Simulation summary

When an O vacancy with added NH near the interface of amorphous SiO2 on amorphous InGaZnO4 (0.3 Å into the amorphous SiO2 from interface 1) is calculated with DFT-HSE06 (remark: one site in one model; a nearby site is lower; a lower state of another sort isn't counted; the passivant doesn't stay bonded at the defect; includes a wider rearrangement of the stack; an unsure charge correction; not checked against measurements), the E_bind(NH) (relative to the isolated radical, Fermi energy at the VBM of amorphous InGaZnO4, positive if exothermic) is 8.40 eV.